Calculations on Ti2NbTaAl8 in Cm, no. 8 with GGA-PBE (remark: doubtful: it includes the strain energy of another functional's geometry) yield a formation energy referenced to the Cm phases of Ti3TaAl8 and Nb3TaAl8 of -1.731 meV/atom.